Q: What does r²SCAN + spin-orbit coupling give for Rb2K3S3 (I4/m)?
A: The SOC-induced valence-band spin splitting is 0.00 meV, the valence-band linear Rashba/Dresselhaus spin-splitting coefficient is 0.00 eV Å, the spin splitting of the conduction band is 0.00 meV and the conduction-band spin-splitting constant α is 0.00 eV Å.

Task: estimate the r²SCAN + spin-orbit coupling result for Cs4Al2S5 (P-1).
Answer: SOC-induced valence-band spin splitting 0.00 meV, valence-band linear Rashba/Dresselhaus spin-splitting coefficient 0.00 eV Å, spin splitting of the conduction band 0.00 meV and conduction-band spin-splitting constant α 0.00 eV Å

Task: estimate the r²SCAN + spin-orbit coupling result for trigonal Rb<sub>2</sub>GeF<sub>6</sub>.
Answer: SOC-induced valence-band spin splitting 0.00 meV, valence-band linear Rashba/Dresselhaus spin-splitting coefficient 0.00 eV Å, spin splitting of the conduction band 0.00 meV and conduction-band spin-splitting constant α 0.00 eV Å

Q: What does r²SCAN + spin-orbit coupling give for C<sub>3</sub>H<sub>10</sub>Cd<sub>2</sub>N<sub>2</sub>Se<sub>2</sub> (Cmc2<sub>1</sub>)?
A: The SOC-induced valence-band spin splitting is 19 meV, the valence-band linear Rashba/Dresselhaus spin-splitting coefficient is 0.30 eV Å and the spin splitting of the conduction band is 0.00 meV.

Q: What does r²SCAN + spin-orbit coupling give for InRhCl<sub>6</sub> (C2)?
A: The SOC-induced valence-band spin splitting is 5 meV and the spin splitting of the conduction band is 1 meV.

Task: estimate the r²SCAN + spin-orbit coupling result for C<sub>12</sub>H<sub>23</sub>N<sub>2</sub>P (Cmc2<sub>1</sub>).
Answer: SOC-induced valence-band spin splitting 0.00 meV and spin splitting of the conduction band 0.00 meV

Q: What does r²SCAN + spin-orbit coupling give for FeMo<sub>2</sub>Se<sub>4</sub> (P-1)?
A: The SOC-induced valence-band spin splitting is 0.00 meV, the valence-band linear Rashba/Dresselhaus spin-splitting coefficient is 0.00 eV Å, the spin splitting of the conduction band is 0.00 meV and the conduction-band spin-splitting constant α is 0.00 eV Å.

Q: What does r²SCAN + spin-orbit coupling give for RbLiGeBr<sub>4</sub> (P2<sub>1</sub>/m)?
A: The SOC-induced valence-band spin splitting is 0.00 meV, the valence-band linear Rashba/Dresselhaus spin-splitting coefficient is 0.00 eV Å, the spin splitting of the conduction band is 0.00 meV and the conduction-band spin-splitting constant α is 0.00 eV Å.